Calculated properties

[r²SCAN+rVV10] TlAuS2 [P4/mbm]: permittivity at 633 nm (ε1) = 16, permittivity at 633 nm (ε2) = 7.1
[r²SCAN] MnFeAl2 [I4/mmm]: permittivity at 633 nm (ε1) = 2.5, permittivity at 633 nm (ε2) = 22
[r²SCAN] Pt2AgB [Cmcm]: permittivity at 633 nm (ε1) = -1.4, permittivity at 633 nm (ε2) = 23
[r²SCAN] Sc3Ni2Ga [P4/mmm]: permittivity at 633 nm (ε1) = 2.1, permittivity at 633 nm (ε2) = 13